[PBE] Br3I5Mg4, isolated sheet, +3% biaxial strain in its plane: computed Eg = 3.8 eV